DFT results

DFT-r2SCAN run on Fe2NiPt3 (P4/mmm, No. 123) finished: Fe spin moment magnitude (with SOC) = 3.28 Bohr magnetons, Ni spin moment magnitude (with SOC) = 0.94 Bohr magnetons, Pt spin moment magnitude (with SOC) = 0.38 Bohr magnetons, total spin magnetic moment with spin-orbit coupling = 8.29 μB per formula unit
r2SCAN+rVV10 run on CmAt2 (R3m, No. 160) finished: magnitude of the Cm spin magnetic moment with spin-orbit coupling = 7.12 Bohr magnetons, total spin magnetic moment with spin-orbit coupling = 7.85 μB per formula unit
r2SCAN+rVV10 run on FeVTe4 (Pmn21) finished: V spin moment magnitude (with SOC) = 1.49 Bohr magnetons, total spin magnetic moment with spin-orbit coupling = 0.75 μB per formula unit
r2SCAN+rVV10 run on K4LiPa3S8 (R-3m) finished: Pa spin moment magnitude (with SOC) = 0.91 Bohr magnetons, total spin magnetic moment with spin-orbit coupling = 3.78 μB per formula unit
r2SCAN+rVV10 run on K3UV2Se6 (C2/m, No. 12) finished: U spin moment magnitude (with SOC) = 1.74 Bohr magnetons, V spin moment magnitude (with SOC) = 2.34 Bohr magnetons, total spin magnetic moment with spin-orbit coupling = 6.91 μB per formula unit
r2SCAN+U run on Bi2ZnCrO6 (Cm, No. 8) finished: Cr spin moment magnitude (with SOC) = 1.60 Bohr magnetons
DFT-r2SCAN run on Bi3AmRu4O14 (R-3m, No. 166) finished: Am spin moment magnitude (with SOC) = 5.00 Bohr magnetons, Ru spin moment magnitude (with SOC) = 0.94 Bohr magnetons, total spin magnetic moment with spin-orbit coupling = 5.34 μB per formula unit
DFT-r2SCAN run on NiPt6Ag (P4/mmm, No. 123) finished: Ni spin moment magnitude (with SOC) = 1.06 Bohr magnetons
DFT-r2SCAN run on FePt5 (P-62m, No. 189) finished: Fe spin moment magnitude (with SOC) = 3.54 Bohr magnetons, Pt spin moment magnitude (with SOC) = 0.35 Bohr magnetons, total spin magnetic moment with spin-orbit coupling = 5.12 μB per formula unit
r2SCAN+U run on InNpCl5 (C2/c, No. 15) finished: Np spin moment magnitude (with SOC) = 2.72 Bohr magnetons, total spin magnetic moment with spin-orbit coupling = 2.87 μB per formula unit
DFT-r2SCAN run on Rb3Pa2H2O5 (I4/mmm, No. 139) finished: Pa spin moment magnitude (with SOC) = 0.34 Bohr magnetons, total spin magnetic moment with spin-orbit coupling = 0.86 μB per formula unit
r2SCAN+rVV10 run on RbPtUSe3 (Cmcm, No. 63) finished: U spin moment magnitude (with SOC) = 1.62 Bohr magnetons
DFT-r2SCAN run on LiPuO2 (P2_1/c, No. 14) finished: Pu spin moment magnitude (with SOC) = 4.13 Bohr magnetons, total spin magnetic moment with spin-orbit coupling = 4.85 μB per formula unit
DFT-r2SCAN run on RbHgPd2F8 (P-1) finished: Pd spin moment magnitude (with SOC) = 0.29 Bohr magnetons, total spin magnetic moment with spin-orbit coupling = 0.96 μB per formula unit
DFT-r2SCAN run on U3Co3Sb4 (I-43d, No. 220) finished: U spin moment magnitude (with SOC) = 1.85 Bohr magnetons, Co spin moment magnitude (with SOC) = 1.23 Bohr magnetons, total spin magnetic moment with spin-orbit coupling = 2.75 μB per formula unit
DFT-r2SCAN run on CaBi2RhO6 (P2_1/c, No. 14) finished: Rh spin moment magnitude (with SOC) = 0.42 Bohr magnetons, total spin magnetic moment with spin-orbit coupling = 0.96 μB per formula unit